DFT results

According to HSE03, a (10-10)-oriented surface of Zr3Te2S in R32 (slab thickness = 7.4 Å) (remark: doubtful: the step to a band edge, which was taken from another method's bands, may not hold here) has an ionization energy of 3.73 eV.